First-principles data

| Formula | Symmetry | System | Theory | Remark | Result |
|---|---|---|---|---|---|
| hexagonal Ta4GaInC2 | P-6m2, no. 187 | - | PET-OMat-S (machine-learned potential) | without LO-TO splitting | highest zone-center phonon 665 cm-1 |
| In5Cl2Br3 | C2/m | - | BEEF-vdW | doubtful | electron effective mass 0.34 m_e |
| monoclinic ScYTa2O8 | P2, no. 3 | - | hybrid DFT (HSE06) | - | computed band gap 5.90 eV |
| ZrTiPd | P4/nmm | -1.6% biaxial strain in the (001) plane | PBEsol+SOC | - | density of states within about 0.2 eV of the Fermi level 0.975 states/eV per atom |